We ran LDA on antipolar o-ZrO₂ (Pbca) with Ce substituted at 12.5% of the cation sites (stress-free, one quasi-random Zr28Ce4O64 cell) (remark: not checked against measurements) and found that its ΔE vs. Pca2_1 is -3.4 meV per formula unit.
When the elementary step CH₂CCH* + O* → CHCCH* + OH* on Mo(110) is calculated with optB88-vdW//rev-vdW-DF2 (remark: the same calculation in rev-vdW-DF2 missed its lab check), the Ea relative to separately adsorbed reactants is 1.67 eV.
When an O atom (bonded to 1 In, 1 Ga and 2 Zn at 1.85 to 2.21 Å) in amorphous phase of InGaZnO₄ (3 K/ps quench) (defect-free, quenched sample 1) is calculated with HSE06 on r2SCAN geometries (remark: such values missed their lab check; a learned potential made the glass), the electric quadrupole coupling constant C_Q of the O-17 nucleus is 3.33 MHz.
When the Si(OH)₃-H + HO₂⁻ reaction (Si–H oxidation in water) (3 further explicit waters, etchant at 1 mol/L, multistep oxidation) is calculated with LC-ωPBE-D3(BJ)/SMD//B3LYP-D4 (remark: this method missed its lab check; the change with temperature is unreliable), the base-10 logarithm of the per-bond Eyring rate in s⁻¹ at 80 °C and an etchant concentration of 1 mol L⁻¹ is -0.3.
When an O atom (bonded to 3 In at 2.05 to 2.07 Å) in amorphous In2O3 (defect-free, quenched sample 3) is calculated with r2SCAN with semicore states (remark: such values missed their lab check; a learned potential made the glass), the electric quadrupole coupling constant C_Q of the O-17 nucleus is 3.60 MHz.
When the second transition state in the aqueous oxidation of the Si-Si bond of SiH(GeH3)(SiH3)-SiH3 (a cluster model of SiGe) by HO2⁻ (3 further explicit waters, etchant at 1 mol/L, multistep oxidation; at this point: Si-O forms, Si-Si breaks and O-O breaks) is calculated with ωB97M-V/SMD//B3LYP-D4, the bond order (Wiberg) of the Si–Si linkage to the departing fragment is 0.62, the IAO-derived charge of the silicon center is -0.04 e, the IAO charge q(Si) of the leaving atom is 0.73 e and the Si-O Wiberg bond order (forming bond) is 0.13.
We ran HSE06 on r2SCAN geometries on an In atom (neighbours O at 2.08, 2.13, 2.13, 2.17, 2.34 and 2.50 Å; nearest metal Ga at 2.88 Å; 5.6 Å from the defect) at an O vacancy (charge +1; the missing O was bonded to 1 In, 1 Ga and 1 Zn; nearest metals In at 2.1 Å, Zn at 2.2 Å, Ga at 2.5 Å, Zn at 3.4 Å and Zn at 3.5 Å) in amorphous phase of In-Ga-Zn-O with 2:1:2 cation stoichiometry (remark: not checked against measurements; a learned potential made the glass; it may ionize in a larger cell; this method's Ga and In couplings were 30 to 70% too small in two measured radicals; the isotropic part lacks core polarization; this form is never the stable one in HSE06) and found that its ¹¹⁵In isotropic hyperfine coupling constant is 94.0 MHz, its smallest-magnitude principal value of the ¹¹⁵In hyperfine tensor is 91.0 MHz, its intermediate-magnitude principal value of the ¹¹⁵In hyperfine tensor is 91.0 MHz and its strongest principal hyperfine coupling to the indium-115 nucleus is 99.0 MHz.
We ran a mean-field microkinetic model on r2SCAN+rVV10//rev-vdW-DF2 (worse than guessing on published processes) on IrSi growth on Si-terminated IrSi(011) (unit cell with b < a < c) by thermal ALD with IrH(PF₃)₄, SiH₄ and H₂ dosed in that order (doses: 10 Pa for 2 s then 100 Pa for 10 s then 100 Pa for 10 s, with 5 s purges) (remark: this model missed its lab check; growth from the precursor alone may be false; some by-products' volatility is assumed; saturation is unsure, as dense layers rebuild the surface; no growth of IrSi; that may be false, as this functional puts deposition too far uphill; not yet steady) and found that its net GPC (Ir, 100 °C) is 0.00 atoms/nm² and its net GPC (Si, 100 °C) is 0.00 atoms/nm².
We ran scalar-relativistic ωB97M-V on a two-atom system of uncharged B and Os in free space (lowest electronic state found, relative to the separate atoms) (remark: not checked against measurements; lacks spin-orbit coupling, which matters here) and found that its interaction energy at a separation of 0.7 Å is 189.4 eV, its interaction energy at a separation of 0.8 Å is 110.5 eV, its interaction energy at a separation of 0.9 Å is 64.88 eV, its interaction energy at a separation of 1 Å is 37.79 eV, its interaction energy at a separation of 1.1 Å is 20.42 eV and its interaction energy at a separation of 1.2 Å is 9.924 eV.
We ran ωB97M-V//PBE0-D3(BJ) on the gas-phase reaction Sn(hfac)2 + H2O → Sn(OH)(hfac) + Hhfac (hfac: hexafluoroacetylacetonato) (remark: not checked against measurements; the saddle lies below the separated products; the barrier from the reactants' complex may be much higher) and found that its one-step barrier height in enthalpy at 298 K with respect to the free reactants is 38.9 kJ/mol, its ΔG‡ (298 K, 1 bar), one step, relative to separated reactants is 83 kJ/mol, its ΔG‡ (500 K, 1 bar), one step, relative to separated reactants is 115 kJ/mol and its ΔG‡ (700 K, 1 bar), one step, relative to separated reactants is 147 kJ/mol.
We ran HSE06 on r2SCAN geometries on an O atom (bonded to 2 Ga and 1 Zn; 2.70 Å from the defect) at interstitial H (charge +1; as a hydroxyl; nearest metals Ga at 2.4 Å, Zn at 2.5 Å, Zn at 2.5 Å, Zn at 2.6 Å and Zn at 2.8 Å) in non-crystalline Ga-Zn oxide of metal composition Ga:Zn = 1:2 (remark: such values missed their lab check; a learned potential made the glass; includes a lasting rearrangement of the glass) and found that its electric quadrupole coupling constant C_Q of the O-17 nucleus is 4.41 MHz.
We ran transition-state theory on r2SCAN+rVV10 on one HCl molecule in low-density amorphous SiO₂ (at one cell's bottleneck, in a ring of 8 Si and 8 O atoms, centred 2.79 Å from the nearest atom of the undisturbed glass, closest contact H to O 1.77 Å) (remark: not checked against measurements; the glass is a bond-switching model; the top is approximate, as no saddle converged; uncertain by an order of magnitude or more; a real film may be far more permeable) and found that its decadic logarithm of the gas permeability coefficient in mol·m⁻¹·s⁻¹·Pa⁻¹ for that cell at infinite dilution and 200 °C is -14.7, its decadic logarithm of the gas permeability coefficient in mol·m⁻¹·s⁻¹·Pa⁻¹ for that cell at infinite dilution and 400 °C is -14.8 and its decadic logarithm of the gas permeability coefficient in mol·m⁻¹·s⁻¹·Pa⁻¹ for that cell at infinite dilution and 900 °C is -14.7.
When antimony substituted for one titanium atom lying 1.3 Å beneath the aluminum-terminated (110) surface of gamma TiAl (indices of the four-atom cell) is calculated with RPBE on rescaled rev-vdW-DF2 geometries (remark: the same calculation in rev-vdW-DF2 missed its lab check on pure metals), the substitutional impurity formation energy (μ_Sb set by gaseous SbH₃ minus 3/2 H₂, μ_Ti by bulk solid Ti) is -0.94 eV and the segregation energy E_seg with respect to the same type of site at a depth of 4.2 Å (negative if this site is favoured) is -0.96 eV.
We ran r2SCAN on Sn at the Σ3 (112)[1-10] symmetric tilt grain boundary in fcc Rh (substituting for Rh 0.5 Å from the boundary plane, one solute atom per 0.71 nm²) (remark: this method missed its lab check) and found that its ΔE_seg (bulk Rh substitutional reference, negative = exothermic segregation) is -0.28 eV.
We ran r2SCAN on slip by [010] on (001) in Ag3Sn (Pmmn) (between atomic planes 1.70 Å apart, axes b < c < a) and found that its slip vector magnitude is 4.806 angstrom.
We ran B3LYP-D4/C-PCM on transition state 1 of the Si(OSiH₃)(OH)₂-OSiH₃ + NH₂O⁻ reaction in water (Si–O scission, cluster model of SiO₂) (3 further explicit waters, etchant at 1 mol/L, associative path; at this point: Si-O forms) and found that its Si–O distance to the leaving group is 1.648 angstrom, its magnitude of the imaginary vibrational frequency is 139 cm⁻¹, its r(Si–O, forming) is 2.420 angstrom and its forming bond–leaving group bond angle is 81 degrees.
When the reaction MoCl5 → MoCl4* + Cl* at a full inhibitor layer of acetic acid (bound by AcOH + OH* → C2H3O2* + H2O; 3.9 per nm²) on a-Ta₂O₅ (4.7 OH/nm²) (1.27 nm² cell) is calculated with optB88-vdW//r2SCAN+rVV10 (remark: not checked against measurements; a lower path may exist; one patch of a glass that a learned potential made; the reference layer relaxed to a lower form; the slab has a lower form; the top may be a constrained point on the way into the layer), the transition-state energy referenced to the reactants at infinite separation is -0.28 eV.
We ran r2SCAN on a Ga atom (bonded to 4 O; 3.59 Å from the defect) at interstitial H (charge -1; as a hydroxyl; nearest metals Zn at 2.3 Å, Zn at 2.4 Å, Ga at 2.5 Å, Ga at 2.6 Å and In at 2.6 Å) in amorphous phase of In-Ga-Zn-O with 3:1:1 cation stoichiometry (remark: not checked against measurements; a learned potential made the glass; it may ionize in a larger cell; metals trap two of the electrons, and in HSE06 such forms are almost never as stable as charge +1; without the cell's charged background, about 0.2 eV higher per unit of positive charge; with the core hole its sign may differ) and found that its Ga 1s XPS binding energy shift (initial-state approximation) referenced to the mean of all Ga sites in the defect-free film is 0.07 eV and its Ga 1s binding energy shift in the initial-state approximation, relative to the same atom without the defect is 0.02 eV.
We ran optB88-vdW on rev-vdW-DF2 geometries on an ordered monolayer of the thiol C11H25NS (R-SH → RS* + ½ H2, R = 11-aminoundecyl) on bare Ru(0001) substrate (3.97 molecules per nm², 1 per cell) (remark: this kind of calculation missed its lab check; such changes were mostly too negative; noisy by about 0.05 eV) and found that its work function shift ΔΦ on coating is -3.11 eV.
When gaseous PH2(NMe2) (name: (dimethylamino)phosphine) is calculated with PBE0-D3(BJ)//ωB97X-D3(BJ) (remark: not checked against measurements), the first vertical ionization energy is 8.58 eV and the IP_ad is 7.66 eV.
We ran a collision-limit estimate on PBE0-D3(BJ) on the gas-phase reaction Si(tBu)(NMe2)3 → Si(NMe2)3 + tBu (remark: not checked against measurements) and found that its maximum possible log10 k∞ at 200 °C, k∞ in s⁻¹ is -12.2, its maximum possible log10 k∞ at 300 °C, k∞ in s⁻¹ is -6.4 and its maximum possible log10 k∞ at 400 °C, k∞ in s⁻¹ is -2.3.
We ran r2SCAN+rVV10 on rock salt Al0.75Sc0.25N with In on 16.7% of the cation sites (stress-free, one quasi-random Al28Sc12In8N48 cell) and found that its cell volume per cation is 19.65 Å3.
We ran r2SCAN on Ir (No. 225) (in shear on (110) along [001], other stresses relaxed) and found that its strain normal to the shear plane at 1.4% shear strain is 0.0 %, its strain normal to the shear plane at 3.5% shear strain is 0.1 %, its strain normal to the shear plane at 7% shear strain is 0.2 % and its strain normal to the shear plane at 10.5% shear strain is 0.5 %.
We ran r2SCAN+rVV10 on the WN/o-HfO₂/WN stack in short circuit ((001)-oriented Pca2_1 film, N-terminated (0001) electrodes) (8 cation planes thick, NiAs-type WN strained to fit the film, abrupt single-domain model, polarization counted from cubic fluorite, at the interface that the polarization points toward) (remark: not checked against measurements; the electrode is strained by up to 6.7%; an electrode reconstructed; the film reconstructed here) and found that its out-of-plane separation Δz between the film's outermost cations and the electrode's terminating plane is 2.17 angstrom, its out-of-plane buckling of the electrode's atomic layer adjacent to the film is 0.58 angstrom, its electrode Bader charge (half nearest the interface) is -3.49 e/nm², its average net charge on the film's outermost oxygen atoms from Bader analysis is -1.26 e and its furthest extent of the film's oxygen beyond its last cation layer towards the electrode is -0.03 angstrom.